First-principles data

HSE06 hybrid DFT gives UAl3 [Pm-3m] (+1.5% uniaxial strain along [001]) (remark: not the ground state; doubtful) a lowest optical phonon at the zone centre (negative if imaginary) of 156.6 cm⁻¹.
r2SCAN meta-GGA predicts that BeMnS2 [I-42d] (under 4.5 GPa pressure) has a change in volume of -5.253 %.
HSE12s gives LaAu2SbAs [P4/nmm] (on the lattice of LaPd2SbAs) a calculated band gap of 0.00 eV.
HSE06 hybrid DFT gives Sr2Bi2O7 [C2/m] a calculated band gap of 2.58 eV.
DFT (PBEsol) gives HfZrSbP [P-6m2] (using the HfZrAsP cell parameters) an elastic constant C33 of 281.2 GPa, an elastic constant C44 of 172.6 GPa, a Poisson's ratio (Hill average) of 0.287, a longitudinal speed of sound in a polycrystal of 5.684 km/s, a transverse speed of sound in a polycrystal of 3.107 km/s and an elastic Debye temperature of 389.5 K.
HSEsol gives MgGa6Al [P4/mmm] a volume of 17.3 Å³/atom.
HSE06 hybrid DFT predicts that Al4TaC5 [I4/m] (remark: doubtful: it includes the strain energy of another functional's geometry) has a formation energy of 0.28 eV/atom.
r2SCAN meta-GGA predicts that ZrNb4N5 [C2/m] has a mean distance from the Zr site to its 6 nearest neighbours of 2.225 Å.
r²SCAN+rVV10 predicts that SnY4S7 [P-3m1] (at 1.5 GPa) has a volume of 24.3 Å³/atom.
WC gives TlGa2 [I4/mmm] a density of states within about 0.2 eV of the Fermi level of 0.422 states/eV per atom and a mean Fermi velocity of 12.21 10⁵ m/s.
DFT (PBEsol) predicts that Sc2NiIn8 [P4/mmm] (remark: without LO-TO splitting) has a highest zone-center phonon of 201 cm-1.
TM predicts that CoNi5 [P-62m] (biaxial ε_∥ = +1%, (0001) plane) has a calculated band gap of 0.00 eV.
RPA@r²SCAN gives CuNi2In2 [P-3m1] a formation energy of -0.08 eV/atom.
HSE06+D3 predicts that Bi3SbS2Te4 [R3m] (-1.2% biaxial strain in the (0001) plane) has a strain normal to the (0001) plane of 1.216 %.
r2SCAN meta-GGA predicts that LiSeAsS [Cm] (biaxial ε_∥ = +0.5%, (100) plane) has an onset of strong absorption (10 per μm) of 0.832 eV, a reflectance at 589 nm of 37.97 %, a refractive index at 589 nm of 3.043, an extinction coefficient at 589 nm of 1.810, a refractive index at 193 nm of 2.168 and an extinction coefficient at 193 nm of 1.463.
r2SCAN meta-GGA predicts that Y2SbTe [Fd-3m] has a density of states within about 0.4 eV of the Fermi level of 0.372 states/eV per atom.
HSE06 hybrid DFT predicts that Rh3NiAl6 [Amm2] has a calculated band gap of 0.00 eV.
r2SCAN meta-GGA gives YAuSi [P6_3/mmc] a bulk modulus of 107 GPa.
HSE06 hybrid DFT gives chalcopyrite AgGaS2 [I-42d] (+3.6% biaxial strain in the (100) plane) an onset of strong absorption (10 per μm) of 3.415 eV, a reflectance at 589 nm of 20.18 %, a refractive index at 589 nm of 2.631, an extinction coefficient at 589 nm of 0.004, a refractive index at 193 nm of 2.520 and an extinction coefficient at 193 nm of 1.332. In the lab, unstrained AgGaS2 (chalcopyrite, I-42d) shows a refractive index of 2.4.
MACE-MPA-0 (machine-learned potential) gives CdZrSi2O7 [C2] (-4.5% uniaxial strain along [100]) an energy relative to the unstrained cell of 13.38 meV/atom and a uniaxial stress, positive in tension of -7.391 GPa.
HSE06 hybrid DFT predicts that SrB2PtO6 [R-3] (-3.6% biaxial strain in (0001), no Poisson relaxation) (remark: doubtful: two programs disagree under PBEsol) has an energy relative to the unstrained cell of 37.61 meV/atom.
HSE06 hybrid DFT predicts that CsRbSnI6 [I-4m2] has a calculated band gap of 0.65 eV.
PET-MAD-S 1.6+D3(BJ) (machine-learned potential) gives Na2MgSiS4 [I-42m] a bulk modulus of 38 GPa.
DFT-LDA predicts that Heusler TiCo2Sn [Fm-3m] (+3% biaxial strain in the (110) plane) (remark: doubtful) has an energy relative to the unstrained cell of 20.54 meV/atom and a mean in-plane stress, positive in tension of 7.520 GPa.
DFT (PBEsol) gives IrCu4Ag [P3m1] a volume of 12.9 Å³/atom.
DFT (PBEsol) predicts that CuAl2S3I [Cm] has a volume of 21.7 Å³/atom.
PBEsol+SOC gives PtPdNiGa [Pmmm] a magnetic moment of 0.11 μB/atom.
DFT (PBEsol) predicts that CuAgF2 [Pmma] has a volume of 12.1 Å³/atom.
r²SCANh predicts that scheelite-type BaWO4 [I4_1/a] (+6.75% [001]/[110] shear strain) has a calculated band gap of 6.08 eV.
r2SCAN meta-GGA predicts that UReB3 [P6_3/mmc] (+2.4% strain along the [11-20] axis, no transverse cell relaxation) has a density of states within about 0.2 eV of the Fermi level of 0.713 states/eV per atom, an energy relative to the unstrained cell of 11.26 meV/atom and a uniaxial stress, positive in tension of 12.68 GPa.
r2SCAN meta-GGA gives Cu2ZnGeTe4 [Ama2] (-0.75% uniaxial strain along [010]) a lattice constant a of 8.529 Å, a lattice constant b of 8.467 Å, a lattice constant c of 12.02 Å, a density of 5.937 g/cm³, a mean distance to the nearest neighbour of 2.573 Å and a shortest distance from Zn to its first shell of neighbours of 2.617 Å. When unstrained Cu2ZnGeTe4 (stannite, I-42m) is measured, the density is 6.067 g/cm³ (300 K, X-ray).
HSE06 hybrid DFT gives MgMnRu2 [R-3m] (biaxial ε_∥ = -1.5%, (0001) plane) a density of states within about 0.4 eV of the Fermi level of 0.619 states/eV per atom, a spin polarisation near the Fermi level of -25.64 % and a largest spin moment on one atom of 3.716 μB.